r2SCAN run on Hg2Zn2Se3Te [R3m] finished: ΔHf = -0.5 eV/atom
r2SCAN run on SnGe3 [P-4m2], +3.38% shear strain between [110] and [001] finished: ⟨dNN⟩ = 2.517 Å, min. Sn–1NN distance = 2.608 Å, longest Sn–X distance (X = first-shell neighbor) = 2.633 Å